Computed values

ZrGeTe4 [Cmc21], point defect Br_{Te}, site 4a at 0 0.22 0.42, in the growth that favours it most
functional: r2SCAN+rVV10 with HSE06 band edges
formation energy (charge +1, Fermi level at VBM): 0.29 eV
formation energy (charge 0, Fermi level at VBM): 1.02 eV

beta-Ga2O3 [C2/m], (Al_{Ga}–V_{Ga}) defect complex
functional: r2SCAN
remark: the host may rearrange around Al_Ga–v_Ga(-2); Al_Ga–v_Ga can rearrange into a lower defect; the host may rearrange around v_Ga(-2); v_Ga can rearrange into a lower defect
pairing energy (Al_{Ga}[0] + V_{Ga}[-2] -> (Al_{Ga}–V_{Ga})[-2], energy released on pairing): 0.05 eV